ordered Hf0.25Zr0.25Ti0.5O2 (C2/m, no. 12) (-2.25% uniaxial strain parallel to [001]) was studied in PBE, where its longest Hf–neighbour distance in the first coordination sphere equals 2.103 Å and its mean transverse strain ε_trans equals 0.802 %.
Within PBEsol, HfTaN2 (Amm2, no. 38) is found to have a longest Hf–neighbour distance in the first coordination sphere of 2.253 Å.
Within PBEsol, ordered Hf0.4Zr0.2Ti0.4N (Imm2, no. 44) (+3% biaxial strain parallel to (001)) is found to have a longest Hf–neighbour distance in the first coordination sphere of 2.275 Å and a strain component in the direction normal to (001) of -1.967 %.
Within PBEsol, ordered Hf0.75Zr0.25 (Pmm2, no. 25) (-1.2% biaxial strain parallel to (010)) is found to have a longest Hf–neighbour distance in the first coordination sphere of 3.139 Å and a strain component in the direction normal to (010) of 0.917 %.